First-principles data

With WC, we obtain for Zr3TiN2 (space group Amm2) a density of states within about 0.2 eV of the Fermi level of 0.531 states/eV per atom.
With WC, we obtain for SrCaPt3Zn (space group R3m) (at 5 GPa) a density of states within about 0.2 eV of the Fermi level of 0.271 states/eV per atom.
With rVV10, we obtain for Au₂Ni₃ (space group I4/mmm) (at 3 GPa) a density of states within about 0.2 eV of the Fermi level of 1.176 states/eV per atom, a spin polarisation near the Fermi level of -47.65 % and a largest spin moment on one atom of 0.494 μB.
With vdW-DF2, we obtain for MgHfCoGa (space group F-43m) (on the lattice of MgHfRhGa) a density of states within about 0.2 eV of the Fermi level of 0.702 states/eV per atom, a mean Fermi velocity of 3.144 10⁵ m/s, a spin polarisation near the Fermi level of -42.96 % and a largest spin moment on one atom of 1.077 μB.
With r2SCAN+D3(BJ), we obtain for ordered Hf₀.₅Ti₀.₅SeTe (space group P-3m1) (+1% uniaxial strain along [11-20]) a density of states within about 0.2 eV of the Fermi level of 0.407 states/eV per atom, an energy relative to the unstrained cell of 0.759 meV/atom and a uniaxial stress, positive in tension of 0.929 GPa.
With optB86b-vdW, we obtain for Hf₅Zn (space group P-62m) a density of states within about 0.2 eV of the Fermi level of 0.798 states/eV per atom.
Calculations on Mo₄Pt₃Cu (space group Cmm2) (on the lattice of Mo4Pt3Ag) with OFR2 yield a density of states within about 0.2 eV of the Fermi level of 0.683 states/eV per atom.
With r2SCAN+rVV10, we obtain for TaPd (space group P4/nmm) (-3% biaxial strain in the (001) plane) a density of states within about 0.2 eV of the Fermi level of 0.486 states/eV per atom, an energy relative to the unstrained cell of 27.58 meV/atom and a mean in-plane stress, positive in tension of -8.425 GPa.